Simulation summary

hydroxyl-covered (-111) face of monoclinic-phase HfO2 with 2.3 singly coordinated and 2.3 bridging OH species per nm², reaction O-H* + MoO2Cl2 → O-MoO2Cl* + HCl at a full inhibitor layer of (dimethylamino)trimethylsilane (bound by SiMe3(NMe2) + H* → SiC3H9* + C2H7N; 3.1 per nm²), cell footprint 1.31 nm², gas pressure set to 10 Pa by transition-state theory on r²SCAN+rVV10 (remark: not checked against measurements; from a constrained structure, not a true saddle; the products lie above the transition state; with estimated vibrations) -> log10 of the site-normalized net reaction rate in s⁻¹ at 250 °C, with competing channels neglected -10.4, log10 of the site-normalized net reaction rate in s⁻¹ at 400 °C, with competing channels neglected -7.7, log10 of the site-normalized net reaction rate in s⁻¹ at 550 °C, with competing channels neglected -6.1